face-centered cubic Ru
functional: PBEsol
unit-cell edge length a: 3.768 Å
ρ: 12.55 g/cm3
mean nearest-neighbor separation: 2.664 Å
smallest interatomic separation: 2.664 Å
experiment: Ru (hcp, P63/mmc): density 12.3 g/cm³ (300 K)